crystal	space group	method	result
C10H10O6	P-1, #2	r²SCAN+rVV10	mean Bader charge (C) 0.52 e; mean Bader charge (H) 0.20 e; mean Bader charge (O) -1.21 e
Mo2IrPt	Pmm2, #25	r2SCAN meta-GGA	mean Bader charge (Mo) 0.86 e; mean Bader charge (Ir) -0.84 e; mean Bader charge (Pt) -0.88 e